crystal; symmetry; system; functional; result
Ca3Ga5; P21/m; -; r2SCAN meta-GGA; average DOS within approximately ±0.4 eV of the Fermi level 0.269 states/eV per atom
Zr2TaSnSe8; Pm; 2D form, layer count 2; HSE06+D3(BJ); calculated E_g 0.00 eV
Y8CN3; R-3m; -; GGA-PBEsol; average DOS within approximately ±0.4 eV of the Fermi level 0.807 states/eV per atom
InSnSb; P63mc; -; r2SCAN meta-GGA; average DOS within approximately ±0.4 eV of the Fermi level 0.385 states/eV per atom
V3TaNb2C6; P-1; -; r2SCAN+SOC; average DOS within approximately ±0.4 eV of the Fermi level 0.430 states/eV per atom
RbBrF6; R-3m; (11-20) surface, 11.7 Å film; GGA-PBEsol; surface formation energy 0.06 J/m^2
Sc3SeS2 (100) surface; Immm; slab thickness = 5.5 Å; r2SCAN meta-GGA; "mean nearest-neighbour (NN) spacing 2.543 Å; film thickness (nucleus to nucleus) 4.117 Å; minimum nearest-neighbour distance 2.433 Å"
Pd4Au4Bi (100) surface; I4/mmm; slab thickness = 8.7 Å; vdW-DF-C09; average DOS within approximately ±0.2 eV of the Fermi level 0.484 states/eV per atom